Bi6NpO12 (space group R-3)
functional: r²SCAN+rVV10
Λ at κ_cum/κL = 0.5 (r2SCAN phonon BTE, 300 K): 26.5 nm
r2SCAN BTE 4ph share of heat-carrying phonon scattering at T = 300 K: 10.7 %
bulk-normalised phonon thermal conductivity κph/κph,bulk at grain size d = 50 nm and T = 300 K (r2SCAN): 68.1 %

MoLi₃O₄ (space group Pmmn, #59)
functional: r2SCAN
Λ at κ_cum/κL = 0.5 (r2SCAN phonon BTE, 300 K): 40.5 nm
r2SCAN BTE 4ph share of heat-carrying phonon scattering at T = 300 K: 6.4 %

Ge₂Te₃ (space group P3̄1m, #162)
functional: r²SCAN+rVV10
Λ at κ_cum/κL = 0.5 (r2SCAN phonon BTE, 300 K): 31.0 nm
r2SCAN BTE 4ph share of heat-carrying phonon scattering at T = 300 K: 5.8 %

Sn₃Ru₂ (space group Pbcn, #60)
functional: r2SCAN
Λ at κ_cum/κL = 0.5 (r2SCAN phonon BTE, 300 K): 13.7 nm
r2SCAN BTE 4ph share of heat-carrying phonon scattering at T = 300 K: 9.6 %

Eu₂GeS₄ (space group P2₁, #4)
functional: r2SCAN
Λ at κ_cum/κL = 0.5 (r2SCAN phonon BTE, 300 K): 41.1 nm
r2SCAN BTE 4ph share of heat-carrying phonon scattering at T = 300 K: 5.7 %

AgY₂Te (space group Cmcm, #63)
functional: r2SCAN
Λ at κ_cum/κL = 0.5 (r2SCAN phonon BTE, 300 K): 9.9 nm
r2SCAN BTE 4ph share of heat-carrying phonon scattering at T = 300 K: 11.7 %
lattice thermal conductivity enhancement on isotopic purification at 300 K (r2SCAN): 0.83 %

Mg2Sc3CrS8 (space group R-3m)
functional: r2SCAN
Λ at κ_cum/κL = 0.5 (r2SCAN phonon BTE, 300 K): 135.5 nm
r2SCAN BTE 4ph share of heat-carrying phonon scattering at T = 300 K: 5.9 %
lattice thermal conductivity enhancement on isotopic purification at 300 K (r2SCAN): 0.69 %

Sc₂CS (space group R3̄m, #166)
functional: r2SCAN
Λ at κ_cum/κL = 0.5 (r2SCAN phonon BTE, 300 K): 27.0 nm
r2SCAN BTE 4ph share of heat-carrying phonon scattering at T = 300 K: 5.7 %

ZnCuAgGeTe₄ (space group I4̄, #82)
functional: r2SCAN
Λ at κ_cum/κL = 0.5 (r2SCAN phonon BTE, 300 K): 87.5 nm
r2SCAN BTE 4ph share of heat-carrying phonon scattering at T = 300 K: 17.3 %

MgV2O5 (space group Cmcm)
functional: r2SCAN
Λ at κ_cum/κL = 0.5 (r2SCAN phonon BTE, 300 K): 28.8 nm
r2SCAN BTE 4ph share of heat-carrying phonon scattering at T = 300 K: 20.7 %

SrGe₄O₉ (space group P321, #150)
functional: r2SCAN
Λ at κ_cum/κL = 0.5 (r2SCAN phonon BTE, 300 K): 4.3 nm
r2SCAN BTE 4ph share of heat-carrying phonon scattering at T = 300 K: 11.8 %

La₂C₂Se (space group C2/c, #15)
functional: r2SCAN
Λ at κ_cum/κL = 0.5 (r2SCAN phonon BTE, 300 K): 20.6 nm
r2SCAN BTE 4ph share of heat-carrying phonon scattering at T = 300 K: 14.2 %

Sc4In2O (space group I4/mmm)
functional: r2SCAN
Λ at κ_cum/κL = 0.5 (r2SCAN phonon BTE, 300 K): 44.5 nm
r2SCAN BTE 4ph share of heat-carrying phonon scattering at T = 300 K: 8.9 %

Pt₂TlS₃ (space group P3̄m1, #164)
functional: r²SCAN+rVV10
Λ at κ_cum/κL = 0.5 (r2SCAN phonon BTE, 300 K): 20.4 nm
r2SCAN BTE 4ph share of heat-carrying phonon scattering at T = 300 K: 9.2 %

K4GaAl2Si3O12Br (space group Cc)
functional: r2SCAN
Λ at κ_cum/κL = 0.5 (r2SCAN phonon BTE, 300 K): 11.9 nm
r2SCAN BTE 4ph share of heat-carrying phonon scattering at T = 300 K: 15.4 %

WLu₆O₁₂ (space group R3̄, #148)
functional: r2SCAN
Λ at κ_cum/κL = 0.5 (r2SCAN phonon BTE, 300 K): 25.8 nm
r2SCAN BTE 4ph share of heat-carrying phonon scattering at T = 300 K: 20.2 %